Within TASK, Ga2SeS (space group R3m) is found to have a computed difference between the minimum direct gap and the fundamental gap with the TASK functional of 0.16 eV.
Within PBEsol, harmonic, Co5CdIn10 (space group P2/m) is found to have a lowest zone-centre optic phonon wavenumber calculated with PBEsol (negative when imaginary) of 27 cm⁻¹, an ω_max(Γ) (PBEsol, no NAC) of 264 cm⁻¹, a minimum phonon wavenumber over wave vectors that double the unit cell (DFT-PBEsol, negative when imaginary) of 29 cm⁻¹, a PBEsol frequency of the most unstable phonon mode (negative, or 0 if no mode is unstable) of 0 cm⁻¹, a maximum phonon frequency (PBEsol) of 270 cm⁻¹ and a mean vibrational frequency calculated with the PBEsol functional of 132 cm⁻¹.
Within phonons at Γ and the response to a field (r2SCAN), LuCuZnAs2 (space group P3m1) (temperature: 900, bands: hse06, carriers: holes, doping: 19) is found to have a low-frequency dielectric constant used as input to AMSET of 26.8 and an effective polar optical phonon energy ħω_po of 24 meV.
Within HSE06, C12H11BNF3 (space group P1) is found to have a computed minimum vertical gap between the valence and conduction bands of 2.63 eV.
Pt3Si2 (space group R-3c) was studied in r2SCAN, where its net magnetization equals 0.00 Bohr magnetons per atom.
ZrN (space group P63/mmc) was studied in PBEsol, where its formation enthalpy equals -1.92 eV per atom. As measured, ZrN (Fm-3m) has a formation enthalpy of -87 kcal/mol, or -1.89 eV/atom (298 K).
Within revTPSS, InO (space group I4/mmm) is found to have a ρ_calc of 5.91 g/cc.
MgBi2 (space group R-3m) was studied in r2SCAN+rVV10, where its computed bandgap energy equals 0.00 eV.
Within r2SCAN, with independent particles, FePdAs (space group P21/m) (gap: HSE06, wavelength: 193, period: 100, width: 30, height: 150) is found to have a film n at 193 nm of 1.75 and a thin-film extinction coefficient (k) at λ = 193 nm of 1.93.
Pb3BiAuS5 (space group Cm) was studied in HSE06 with spin-orbit coupling, where its HSE06 spin-splitting energy ΔE at the CBM equals 259 meV, its Rashba-like share of the spin pattern at the bottom of the conduction band (HSE06 hybrid functional) equals 49 %, its uniaxial spin fraction at the CB edge (HSE06) equals 100 %, its overall single-axis fraction of the CBM spin texture (HSE06) equals 91 %, its valley splitting at the valence band maximum (HSE06) equals 0.000 meV and its E_g^dir − E_g (HSE06+SOC) equals 0.07 eV.
Within r2SCAN+U, NiCoO2 (space group R-3m) is found to have a ρ_calc of 6.61 g/cc and a decomposition energy ΔE_d (compound minus competing phases) of 3 meV per atom.
Pb4MgSe5 (space group C2/m) (temperature: 600, bands: hse06, doping: 19) was studied in Boltzmann transport at a constant relaxation time (r2SCAN's bands fitted to HSE06's, with spin-orbit coupling), where its thermopower at n = 10¹⁹ cm⁻³ and T = 600 K within the constant scattering time approximation equals -296 μV/K, its transport effective mass at an electron density of 10¹⁹ cm⁻³ and 600 K equals 0.25 m_e, its complexity factor at 600 K under 10¹⁹ cm⁻³ electron doping equals 2.7, its doping-optimized n-type power factor at 600 K for a 10 fs scattering time equals 21.7 μW/(cm K²), its doping-optimised n-type power factor along the most favourable axis at 600 K for a 10 fs scattering time equals 31.1 μW/(cm K²) and its n-type PF_best/PF_worst at 600 K and the optimal doping for the best axis equals 2.4.
γ-Ni2SiO4 was studied in r2SCAN+U, where its computed bandgap energy equals 3.68 eV.
Within HSE06, gamma′-GaSe (space group R-3m) is found to have a computed bandgap energy of 1.70 eV. Experiment gives GaSe (phase not stated) a band gap of 2.0 eV.
MnGa2SnN4 (space group I-42m) was studied in HSE06, where its computed minimum vertical gap between the valence and conduction bands equals 1.26 eV, its ρ_calc equals 6.04 g/cc and its decomposition energy ΔE_d (compound minus competing phases) equals 86 meV per atom.
Pb2Te3 (space group C2/c) was studied in derived from perturbation theory for the dielectric response (r2SCAN), where its refractive index for light polarised along the slowest principal axis equals 4.59 and its average transverse effective charge of lead equals 4.53 e.
CsAuBr3 (space group Pm-3m) was studied in r2SCAN, where its width of the transparency window above the lowest plasmon equals 0.00 eV, its spectral bandwidth of optical hyperbolicity equals 0.00 eV, its CIELAB chroma equals 6, its perceptual lightness L* equals 41, its a* (+ red, − green) equals 1 and its b* value equals -6.
Within r2SCAN, a (112) slab of ScHf2ZrOs4 (space group I4/mmm) is found to have a work function φ of 3.31 eV.
Lu2PdSi3 (space group Pmmn) was studied in a learned potential, on a structure that the potential relaxed and DFT didn't, where its equilibrium volume V_0 from ML force field relaxation only (no DFT relaxation) equals 17.93 Å³/atom, its MLIP formation energy (MLIP-relaxed structure, no DFT relaxation) equals -0.778 eV per atom and its ΔE_MLIP vs. competing phases (MLIP-relaxed, not DFT-relaxed) equals 74 meV per atom.
Within r2SCAN, Ir2Si3Te3 (space group R-3) is found to have a ρ_calc of 8.15 g/cc, a decomposition energy ΔE_d (compound minus competing phases) of 5 meV per atom and an E_coh of 4.82 eV per atom.
Within r2SCAN, Rh3Ir5Sb8Se6S2 (space group P1) is found to have an average volume per atom of 20.1 Å³/atom.
Within Boltzmann equation in PET-MAD, on a structure that the potential relaxed and DFT didn't, K2LiP (space group R3m) (temperature: 300) is found to have a proportion of lattice thermal conductivity due to interband phonon tunnelling at 300 K (Boltzmann transport, machine-learned interatomic potential) of 8.96 %, a relative weight of the four-phonon channel in the scattering of phonons that carry heat, from MLIP-based Boltzmann transport at 300 K of 13.2 %, a phonon mean free path at 50% cumulative lattice thermal conductivity at 300 K (BTE, machine-learning potential) of 7.6 nm, a κ_L along a at 300 K (MLIP, BTE) of 1.61 W/(m K), a lattice thermal conductivity along the b axis at 300 K from the Boltzmann transport equation with a machine-learning potential of 1.61 W/(m K) and a c-axis lattice thermal conductivity at 300 K from the Boltzmann transport equation with a machine-learned potential of 1.07 W/(m K).
Within r2SCAN, ScAl14N15 (space group Cmc21) is found to have a bulk elastic modulus of 205 GPa.
Within r2SCAN+rVV10, Zr2Nb4In (space group Cmmm) is found to have a ρ_calc of 8.08 g/cc, a decomposition energy ΔE_d (compound minus competing phases) of 89 meV per atom, an E_coh of 6.02 eV per atom and a total DOS at the Fermi energy of 1.28 per eV per atom.
Within a fit to the RPA's screening (on r2SCAN's bands), Pb2CdS3 (space group P-3m1) is found to have an inverse screening length μ of 1.23 Å⁻¹.
Within r2SCAN+rVV10, In2TeO5 (space group P-1) is found to have a formation enthalpy of -1.55 eV per atom.
CuSnF6 (space group P-1) was studied in r2SCAN+U, where its modulus of elasticity in shear equals 19 GPa and its modulus of elasticity in tension equals 47 GPa.
Within r2SCAN, MgNi (space group P4/mmm) is found to have a modulus of elasticity in shear of 50 GPa and a modulus of elasticity in tension of 129 GPa.
Ni2RhIr2 (space group Immm) was studied in r2SCAN, where its ρ_calc equals 15.70 g/cc, its decomposition energy ΔE_d (compound minus competing phases) equals 41 meV per atom, its E_coh equals 5.78 eV per atom and its total DOS at the Fermi energy equals 1.20 per eV per atom.
Within r2SCAN, a (110) slab of BaPtSi3 (space group I4mm) is found to have a surface energy γ of 0.81 J m⁻².
Within linear response in r2SCAN, ScW2C3 (space group P63/mcm) is found to have an electron-phonon mass enhancement parameter λ of 0.25.
Ti3TeO8 (space group P2/c) was studied in HSE06, where its high-frequency relative permittivity equals 5.71, its lowest zone-centre optical mode frequency equals 48 cm⁻¹ and its top of the phonon spectrum at Γ with the LO–TO correction applied equals 854 cm⁻¹.